| formula | symmetry | case | method | remark | result |
|---|---|---|---|---|---|
| aluminum nitride (AlN) | P6₃mc | ordered alloy with Ga substituting for 1 of 2 Al atoms, wurtzite structure, neutral AlGaN2 cell of symmetry P3m1, Ga fills whole (0001) planes, in shear on (10-10) along [-12-10], other stresses relaxed | r2SCAN | - | elastic strain energy per atom at a shear strain of 21% 164.1 meV/atom; elastic strain energy per atom at a shear strain of 24.5% 212.9 meV/atom; elastic strain energy per atom at a shear strain of 28% 262.6 meV/atom; elastic strain energy per atom at a shear strain of 31.5% 310.1 meV/atom |
| gallium(III) arsenide (GaAs) | F4̄3m | in compression along [110], other stresses relaxed | r2SCAN | - | deformation energy (0.8% compressive strain) 0.6 meV/atom; deformation energy (2% compressive strain) 3.6 meV/atom; deformation energy (4% compressive strain) 15.0 meV/atom; deformation energy (6% compressive strain) 35.3 meV/atom; deformation energy (8% compressive strain) 65.3 meV/atom; deformation energy (10% compressive strain) 106.3 meV/atom |
| tungsten (W) | Im3̄m | in tension along [221], other stresses relaxed | r2SCAN | - | stored elastic energy at 30% elongation 849.7 meV/atom |
| tantalum metal (Ta) | Im3̄m | in uniaxial strain normal to (110), lateral lattice held | r2SCAN | past the first instability in r2SCAN | stored elastic energy at 27% elongation 717.7 meV/atom; stored elastic energy at 30% elongation 839.6 meV/atom; stored elastic energy at 33% elongation 962.5 meV/atom; stored elastic energy at 36% elongation 1085.0 meV/atom; stored elastic energy at 39% elongation 1205.9 meV/atom |
| silicon (Si) | Fd3̄m | ordered alloy with Be substituting for 1 of 16 Si atoms, neutral Si15Be cell of symmetry F-43m, in tension along [111], other stresses relaxed | r2SCAN | - | stored elastic energy at 15% elongation 174.3 meV/atom; stored elastic energy at 17.5% elongation 232.9 meV/atom; stored elastic energy at 20% elongation 295.3 meV/atom; stored elastic energy at 22.5% elongation 358.5 meV/atom; stored elastic energy at 25% elongation 420.3 meV/atom |
| InP | F-43m | in compression along [110], other stresses relaxed | r2SCAN | past the first instability in r2SCAN | deformation energy (21% compressive strain) 446.5 meV/atom; deformation energy (22% compressive strain) 478.5 meV/atom |
| nickel (Ni) | Fm3̄m | in tension along [110], other stresses relaxed | PBEsol | - | stored elastic energy at 1% elongation 1.0 meV/atom; stored elastic energy at 2.5% elongation 5.4 meV/atom; stored elastic energy at 5% elongation 18.5 meV/atom; stored elastic energy at 6.2% elongation 26.6 meV/atom; stored elastic energy at 7.5% elongation 35.3 meV/atom; stored elastic energy at 8.5% elongation 42.1 meV/atom |
| carbon (C) | Fd3̄m | in compression along [100], other stresses relaxed | r2SCAN | - | deformation energy (24% compressive strain) 1176.9 meV/atom; deformation energy (26% compressive strain) 1365.0 meV/atom; deformation energy (28% compressive strain) 1560.0 meV/atom; deformation energy (30% compressive strain) 1758.8 meV/atom |